rubidium manganese selenide Rb2Mn3Se4 (Ibam) by TM (remark: not the ground state) → highest spin magnetic moment among all atomic sites 4.350 μ_B
VO (P4/nmm), (100) surface, 12.6 Å film by HSE06 hybrid DFT → WF 2.88 eV
iron cobalt nickel boride Fe3Co4NiB4 (Cmm2), neutral Ni on the Co site (next to 4 B, 3 Co, 5 Fe and 3 Ni), 36-atom cell, μi = μi(pure element) by r2SCAN meta-GGA → energy of formation 0.07 eV
Cr-Ga compound Cr4Ga (I4/m), (101) slab, 7.9 Å slab by HSE06 hybrid DFT (remark: doubtful: it includes the strain energy of another functional's geometry) → surface energy per unit area 3.03 J/m2
aluminum zirconium carbide Al4Zr2C5 (R-3m), Ag substitutional on Zr, 1/6 substitution by r2SCAN meta-GGA → energy of substitution 7.00 eV
Y-Mg-Zn compound Y2MgZn23 (Cm) by HSE06 hybrid DFT → density of states N(E) averaged over approximately EF ± 0.4 eV 0.187 states/eV per atom
WSi3O8 (Immm) by DFT (PBEsol) → formation energy per atom -2.41 eV per atom
Ir15SbSi20 (Cm) by r2SCAN meta-GGA → lattice parameter along the a axis 11.76 Å, b 7.451 Å, cell parameter along the c axis 12.74 Å